DFT results

## amorphous In-Zn oxide (In:Zn = 2:1), Zn atom (bonded to 4 O; 3.37 Å from the defect) at interstitial H (charge +1; as a hydroxyl; nearest metals Zn at 2.4 Å, In at 2.7 Å, In at 2.7 Å, Zn at 2.8 Å and In at 2.9 Å)
DFT (r2SCAN) results
remark: not checked against measurements; a learned potential made the glass; includes a lasting rearrangement of the glass; without the cell's charged background, about 0.2 eV higher per unit of positive charge; with the core hole its sign may differ
ΔEB(Zn 1s, initial state) with respect to the pristine-film Zn average: -0.25 eV
defect-induced initial-state shift in the Zn 1s binding energy of the same atom: -0.10 eV

## gas-phase reaction Al(N(CH3)2)F2 → AlHF2 + CH3NCH2
rev-vdW-DF2//PBE0-D3(BJ) results
remark: the same calculation in ωB97M-V missed its lab check on main-group barriers; the saddle lies below the separated products
activation enthalpy of an individual reaction step at 298 K: 141.3 kJ mol⁻¹

## amorphous In-Ga-Zn oxide (In:Ga:Zn = 2:1:1), O atom (bonded to 2 In and 1 Zn at 2.00 to 2.12 Å), defect-free, quenched sample 5
LAK on r²SCAN geometries results
remark: such values missed their lab check; a learned potential made the glass
¹⁷O quadrupolar coupling constant C_Q: 5.71 MHz

## amorphous SiO2 with a methylated surface, used as a model of SiOCH, having 2.8 Si-CH3 and 1.4 OH per square nanometer, NH3 adsorbed on a full inhibitor layer of bis(dimethylamino)dimethylsilane (bound by SiMe2(NMe2)2 + H* → SiC4H12N* + C2H7N; 0.7 per nm²), slab cell with a surface area of 1.45 nm²
rev-vdW-DF2//r²SCAN+rVV10 results
remark: r2SCAN+rVV10 missed its lab check on layers' densities and losses; one patch of a glass that a learned potential made; the slab may have a lower form
molecular adsorption energy, E(surface + molecule) − E(surface) − E(molecule): -0.34 eV

## electron-impact ion-pair formation from gas-phase VOCl giving VCl⁺ and O⁻
B2GP-PLYP-D3(BJ)//ωB97X-D3(BJ) results
remark: not checked against measurements
reaction threshold energy from thermochemistry at 0 K: 12.68 eV

## amorphous indium gallium zinc oxide with an atomic ratio of In:Ga:Zn = 1:1:4, Ga atom (bonded to 5 O; to 4 O without the defect; 4.00 Å from the defect) at an O vacancy (charge +2; the missing O was bonded to 1 In and 3 Zn; nearest metals In at 1.6 Å, Zn at 2.5 Å, Zn at 2.5 Å, Zn at 2.7 Å and Ga at 3.0 Å)
DFT (r2SCAN) results
remark: not checked against measurements; a learned potential made the glass; without the cell's charged background, about 0.2 eV higher per unit of positive charge; with the core hole its sign may differ
ΔEB(Ga 1s, initial state) with respect to the pristine-film Ga average: 0.86 eV
defect-induced initial-state shift in the Ga 1s binding energy of the same atom: 0.69 eV

## isolated neutral Se–Ba diatomic system, lowest unrestricted SCF solution located
scalar-relativistic r²SCAN results
⟨S²⟩(R = 2.2 Å): 0.00
⟨S²⟩(R = 2.4 Å): 0.00

## monoclinic (P21/c) HfO2 with Sn on 6.25% of the cation sites, clamped to the polar phase's (001) plane at +2% biaxial strain, in its own lowest orientation, one quasi-random Hf30Sn2O64 cell
HSE06 on r²SCAN+rVV10 geometries results
remark: not checked against measurements
theoretical band gap (counting any defect levels): 5.36 eV

## low-density non-crystalline InGaZnO4 (mass density 5.53 g/cm³), O atom (bonded to 1 In and 2 Ga; 3.79 Å from the defect) at an O vacancy holding two H (charge +2; as one H on metal and a hydroxyl; the missing O was bonded to 2 In, 1 Ga and 1 Zn; nearest metals Ga at 1.7 Å, Zn at 2.0 Å, In at 2.6 Å, In at 2.9 Å and Ga at 3.1 Å)
HSE06 on r²SCAN geometries results
remark: such values missed their lab check; a learned potential made the glass
¹⁷O quadrupolar coupling constant C_Q: 5.69 MHz

## Si0.5Ge0.5(100) with all dimers as OH–Si–Ge–H, alternating in orientation along the row, O atom (in Cl2HMoO2; bonded to Mo; accepting an H bond from O) of reacted MoO2Cl2 (split into Cl2MoO (on Ge and H) and O (on Ge and Si)), surface coverage 0.82 nm⁻²
r²SCAN ΔSCF on r²SCAN+rVV10 geometries results
remark: not checked against measurements; one random arrangement of the alloy; other products may be lower
initial-state contribution to the O 1s core-level shift relative to O bonded to Mo in gas-phase MoO2Cl2: -0.63 eV

## AlMeCl2 adsorbed on bare Si(100), with buckled dimers (p(2×2)), coverage 0.85 per nm², intact
rev-vdW-DF2//r²SCAN+rVV10 results
remark: the same calculation in r2SCAN+rVV10 missed its lab check; counts from the monomer, though the vapour can be largely dimers; at best metastable, as a reacted form is lower in r2SCAN+rVV10
E_ads (negative for stable adsorption): -1.99 eV

## H_i defect in amorphous Ga-Zn oxide, cation ratio Ga:Zn = 1:2, N = 156 atoms, sample 1
HSE06 + transition-state theory with r²SCAN prefactors results
remark: a learned potential made the glass; the activation energy is too high, to judge by measurements
Ea(D) of the defect (q = +1, 100–400 °C): 1.17 eV
log10 D0 (cm²/s), q = +1, 100–400 °C: -2.1

## an isolated pair of neutral P and Ga atoms, lowest electronic state found, the interaction energy over the bare nuclei's repulsion
scalar-relativistic r²SCAN results
remark: not checked against measurements
screening function Φ(R = 1.8 Å): -9.35e-05
screening function Φ(R = 2 Å): -0.000544

## bare Cu(111), reaction [Cl]* + Ru(EtCp)2 → EtCp* + [Cl]Ru(EtCp) (Ru(EtCp)2 = bis(ethylcyclopentadienyl)ruthenium) at a full inhibitor layer of trichloro(propyl)silane (bound by Si(nPr)Cl3 → SiC3H7Cl2* + Cl*; 2.0 per nm²), less one molecule per cell,, 1.48 nm² cell, gas at 10 Pa
transition-state theory on r²SCAN+rVV10 results
remark: not checked against measurements; a lower path may exist; from a constrained structure, not a true saddle; the products lie above the transition state; with estimated vibrations
log10 of the prefactor of the reaction from the adsorbed state in s⁻¹ at 250 °C: 13.9
log10(k/s⁻¹) from the adsorbed state at 250 °C: -10.7

## amorphous indium gallium zinc oxide with an atomic ratio of In:Ga:Zn = 2:3:1, O atom (neighbours Ga at 1.81 Å (which has 4 O), Ga at 1.84 Å (4 O), In at 2.45 Å (5 O); 2.97 Å from the defect) at an O vacancy (charge +1; the missing O was bonded to 2 In and 2 Ga; nearest metals In at 2.0 Å, In at 2.4 Å, Ga at 2.4 Å, Ga at 2.7 Å and Zn at 3.1 Å)
LAK on r²SCAN geometries results
remark: not checked against measurements; a learned potential made the glass; it may ionize in a larger cell; this form is never the stable one in HSE06
A_iso(¹⁷O): -52.6 MHz
principal ¹⁷O hyperfine coupling constant of smallest magnitude: -45.1 MHz
¹⁷O hyperfine coupling Ayy (intermediate-magnitude principal value): -45.3 MHz
¹⁷O hyperfine principal value (largest in magnitude): -67.3 MHz

## bare W(110) slab, MoCl5 adsorbed on a full inhibitor layer of N,N-dimethylaniline (bound by PhNMe2 → C8H10N* + ½ H2; 2.0 per nm²), less one molecule per cell,, slab cell with a surface area of 1.48 nm²
transition-state theory on rev-vdW-DF2//r²SCAN+rVV10 results
remark: not checked against measurements; with estimated vibrations
Arrhenius activation energy Ea,des for desorption of the intact molecule, T = 400 °C: 6.18 eV
250 °C rate constant for desorption as the intact molecule, as log10(k/s⁻¹): -40.9
400 °C rate constant for desorption as the intact molecule, as log10(k/s⁻¹): -27.6
550 °C rate constant for desorption as the intact molecule, as log10(k/s⁻¹): -19.2

## gas-phase reaction In(OiPr) → InH + Me2CO
CCSD(T)//PBE0-D3(BJ) results
remark: not checked against measurements
enthalpy change of the reaction at 298 K: 152.8 kJ mol⁻¹

## indium phosphide (F-43m), under [110] uniaxial tensile stress
DFT (r2SCAN) results
remark: not checked against measurements
engineering strain at the peak of the tensile stress–strain curve: 24.1 %

## 4H-silicon carbide, Zn on the Si site, 4H polytype, charge -1, spin 1/2, on the hexagonal site of Si, about Cs symmetry, nucleus: C with 4 Si at 1.88 to 1.90 Å, 5.99 Å from the atom with the most spin, mean of 2 alike
r²SCAN on HSE06 geometries results
remark: in a test radical the isotropic part was over 25% off the all-electron value
A_iso(¹³C): 6.26 MHz
¹³C anisotropic hyperfine parameter b (A∥ = a + 2b): 2.94 MHz

## wurtzite beryllium oxide, V_O, charge state +2, free-carrier scattering neglected, defect concentration 1 × 10²⁰ cm⁻³, T = 300 K, RTA
PBEsol (partly with r²SCAN force constants) + T-matrix and Boltzmann transport results
remark: the same calculation in r2SCAN missed its lab check on dopants that give free carriers; the defect's scattering is probably a little low; a lower structure may have been missed; this charge state may not be the stable one
upper cutoff frequency for 50% of the cumulative phonon thermal conductivity: 6.3 THz
phonon mean free path (MFP) at which cumulative κ reaches 50% of the total: 73 nm

## half-reaction [SnCl3(H2O)3]⁺(aq) + 2 e⁻ → [SnCl3]⁻(aq) + 3 H2O
PBE0-D3(BJ)/SMD//B3LYP-D4 with 12 explicit outer waters results
remark: the method's mean absolute error on like measurements is 0.19 V
standard potential E° vs. SHE: 0.24 V

## Si–N bond cleavage by aqueous HF2⁻ in the silicon nitride cluster model SiF3-NHSiH3, with 3 extra explicit water molecules and 1 M etchant, via an associative route
ωB97M-V/C-PCM//B3LYP-D4 results
remark: this method missed its lab check; in ωB97M-V/SMD it lies below a neighboring minimum, so is no barrier from that side
ΔG‡(TS2, H transfer) measured from the separated reactants at 25 °C: -5.3 kJ mol⁻¹

## amorphous GaZnO_x (Ga/Zn = 2/1), Zn atom (bonded to 4 O; 2.53 Å from the defect) at interstitial H (charge -1; as a hydroxyl; nearest metals Zn at 2.4 Å, Zn at 2.5 Å, Zn at 2.6 Å, Zn at 2.8 Å and Ga at 2.8 Å)
HSE06 on r²SCAN geometries results
remark: such values missed their lab check; a learned potential made the glass; metals trap two of the electrons, and in HSE06 such forms are almost never as stable as charge +1; includes a lasting rearrangement of the glass
⁶⁷Zn quadrupolar coupling constant C_Q: 29.2 MHz

## gaseous InCl3(OH2), name: aquatrichloroindium
binary-encounter-Bethe (BEB) theory on Hartree-Fock orbitals with an ωB97M-V threshold results
remark: not checked against measurements
Maxwell-averaged electron ionisation rate coefficient ⟨σv⟩ at Te = 2 eV: 2.6e-16 m³/s
Maxwell-averaged electron ionisation rate coefficient ⟨σv⟩ at Te = 3 eV: 2.6e-15 m³/s
Maxwell-averaged electron ionisation rate coefficient ⟨σv⟩ at Te = 5 eV: 1.9e-14 m³/s
Maxwell-averaged electron ionisation rate coefficient ⟨σv⟩ at Te = 10 eV: 1e-13 m³/s